Simulation summary

crystal  space group  system  functional  remark  result
isolated neutral Li–Re diatomic system  -  lowest state found, E(AB) − E(A) − E(B)  scalar-relativistic CCSD(T)  not checked against measurements  interaction energy (0.125 Å apart) 9387.3 eV; interaction energy (0.15 Å apart) 6685.6 eV; interaction energy (0.2 Å apart) 3689.4 eV; interaction energy (0.25 Å apart) 2238.3 eV; interaction energy (0.3 Å apart) 1461.7 eV; interaction energy (0.35 Å apart) 1000.1 eV
Cu(hfac)2 adsorbed on Al-terminated θ-CuAl2(001) precovered with 3.8 CH3 per nm²  -  1.83 nm² cell, hfac: hexafluoroacetylacetonate  rev-vdW-DF2  the surface itself rearranges; it may split as it lands; the search may have missed a lower arrangement of the layer  net Bader charge on the adsorbate -4.81 e; work function change on adsorption 0.42 eV; highest harmonic wavenumber of the adsorbate 3114 cm-1
tungsten (W)  Im-3m, No. 229  free-standing [100] NW (diameter 1.7 nm), 45-atom repeat unit  r²SCAN  -  mean change in bond length on relaxing from the ideal cut -1.2 %; largest distance between nuclei across the wire 15.7 Å
ZnCl2* dissociation to ZnCl* + Cl* at the (111) surface of rhodium  -  -  harmonic transition-state theory on rev-vdW-DF2  this method missed its lab check on barriers  log10 of the forward rate constant in s⁻¹ (200 °C) 11.1; log10 of the forward rate constant in s⁻¹ (300 °C) 11.3; log10 of the forward rate constant in s⁻¹ (400 °C) 11.5; log10 of the backward rate constant in s⁻¹ (300 °C, per site at unit coverages) 8.2; log10 of the reaction probability per collision from the gas (300 °C) 0.0
adsorbed N2 on Mo(110)  -  -  optB88-vdW//rev-vdW-DF2  the same calculation in rev-vdW-DF2 missed its lab check  adsorption energy (negative if bound) -1.50 eV; formation energy (against NH3(g) and H2(g)) 0.05 eV
CCN adsorbed on Si-terminated IrSi(011) (axes b < a < c)  -  -  rev-vdW-DF2  -  shortest bond from adsorbate C to surface Si 1.87 Å; shortest bond from adsorbate C to surface Ir 2.16 Å; shortest bond from adsorbate N to surface Si 1.89 Å; C-C bond length within the adsorbate 1.35 Å; C-N bond length within the adsorbate 1.22 Å
atomic H adsorbed on Ru(0001) precovered with 1.3 dmpd per nm²  -  1.59 nm² cell, dmpd: 2,4-dimethylpentadienyl  optB88-vdW//rev-vdW-DF2  the same calculation in rev-vdW-DF2 missed its lab check on clean surfaces; the clean surface's cell may differ in width  change in adsorption energy from the clean surface (positive if weaker) 0.05 eV
shorted KNbO3 FeCAP (P4mm phase, (001) orientation) with MoO2-terminated SrMoO3(001) on both sides  -  17 cation layers, KO-terminated, cubic perovskite SrMoO3 strained to match the film, abrupt interfaces, single domain  PBEsol with a finer k-mesh on r²SCAN+rVV10 geometries  the same calculation in HSE06 missed its lab check; sensitive to the k-mesh; carriers spilled into the film in r2SCAN+rVV10, so barriers and fields reflect a pinned band edge, not the interface  electron barrier (interface that the polarization points away from) 0.05 eV; electron barrier (interface that the polarization points toward) -0.32 eV; hole barrier (interface that the polarization points away from) 1.49 eV; hole barrier (interface that the polarization points toward) 1.87 eV